Simulation summary

gaseous ZrC17H35NO5, the monomer of Zr2(C8H14NO2)2(OiPr)6 (C8H14NO2 has SMILES COCCN=C(C)C=C(C)[O-]), from the crystal with space group P-1, 1 formula unit per primitive cell by rev-vdW-DF2 → dipole moment 4.61 D
gaseous GaMe(OH2), name: aqua(methyl)gallium by ωB97M-V without VV10//ωB97X-D3(BJ) → dipole moment 3.01 D